zinc tin nitride (space group P-6m2, no. 187), (11-20) surface, 5.4 Å thin film by DFT (PBEsol) => average nearest-neighbor distance 2.050 angstrom, extent of the slab's atomic coordinates along the surface normal 3.719 angstrom, separation of the closest pair of atoms 2.002 angstrom